crystal; space group; case; theory; remark; E_form [eV per atom]; lab value
ordered Sn0.125Ge0.125Si0.75; P-42m, no. 111; -; DFT-PBE; -; 0.08; -
HoCr2Fe10; Immm, no. 71; -; DFT-PBE; -; 0.00; -
AgGaOSe; Pm, no. 6; -; DFT-PBEsol; -; -0.63; -
Zr2CN; P4/mmm, no. 123; -; MACE-MPA-0 (machine-learned potential); -; -1.38; -
HfRuCrN3; I4mm; -; PET-OMat-S (machine-learned potential); -; -0.60; -
D019 Ti3Sn; P63/mmc; -; LAK; doubtful: it includes the strain energy of another functional's geometry; -0.20; -
PtNi3SiGe3; Pm, no. 6; -; MACE-MPA-0 (machine-learned potential); -; -0.39; -
Sn2Si3CGe4; R3m, no. 160; -; DFT (r2SCAN); doubtful: it includes the strain energy of another functional's geometry; 0.37; -
Ti7C2N5; C2/m, no. 12; ordered C2/m structure with 48% unlike-atom pairs; SevenNet-0 (machine-learned potential); -; -1.57; -
ReSSe; R3m, no. 160; -; PET-MAD-S 1.6 (machine-learned potential); doubtful: it includes the strain energy of another functional's geometry; -0.19; -
MnFeNi6; Cmmm; -; DFT (LDA); doubtful: it includes the strain energy of another functional's geometry; -0.03; -
ordered AlP0.6As0.4; R3m, no. 160; -; DFT-PBE; -; -0.57; -
TaNb2Fe3Si3; Ima2, no. 46; -; DFT-PBE; -; -0.58; -
AlBN2; R3m, no. 160; -; SevenNet-l3i5 (machine-learned potential); -; -0.96; -
Ga2NAs; Pmn21, no. 31; -; PBEsol+D3(BJ); doubtful: it includes the strain energy of another functional's geometry; -0.27; -
ordered GaP0.8As0.2; I-4m2, no. 119; -; DFT-PBE; -; -0.40; -
FeNi2; Cmmm; -; DFT (LDA); doubtful: it includes the strain energy of another functional's geometry; 0.00; -
macedonite (lead titanium oxide); -; -; DFT (r2SCAN); doubtful: it includes the strain energy of another functional's geometry; -2.60; formation enthalpy -1198.7 kJ/mol (macedonite, 298.15 K)
lutetium monotelluride; P63/mmc, no. 194; -; DFT-PBE; doubtful; -1.12; -
ordered InTe0.25Se0.5S0.25; P3m1, no. 156; -; PBEsol+D3; -; -0.47; -
ZrRh; Pm-3m; -; revTPSS; -; -0.73; -
InSbS3; R3m; -; TPSS; doubtful: it includes the strain energy of another functional's geometry; -0.39; -
WAl2B2; Imm2; -; PBE+rVV10L; doubtful: it includes the strain energy of another functional's geometry; 0.13; -
copper antimony disulphide; P3m1, no. 156; -; PET-OMat-S (machine-learned potential); -; -0.03; CuSbS2 (Pnma): formation enthalpy -119 kJ/mol (298 K, EMF)